{"formula": "SnGe7SSe5Te2", "sg": "Pm, monoclinic", "xc": "rev-vdW-DF2", "mean distance from Ge to its 3 nearest neighbours [Å]": 2.650, "mean distance from Sn to its 3 nearest neighbours [Å]": 2.800}
{"formula": "Na8SnGeO6", "sg": "P1, triclinic", "xc": "GGA-PBEsol", "mean distance from Ge to its 3 nearest neighbours [Å]": 1.850}